We ran r2SCAN+rVV10 on antipolar orthorhombic (Pbca) HfO2 with Lu on 6.25% of the cation sites and compensating vacancies on 1.56% of the O sites (clamped to the polar phase's (111) plane at 0% biaxial strain, in its own lowest orientation, one quasi-random Hf30Lu2O63 cell) and found that its average AIM (Bader) charge of Lu is 2.20 e, its average AIM (Bader) charge of Hf is 2.73 e and its average AIM (Bader) charge of O is -1.37 e.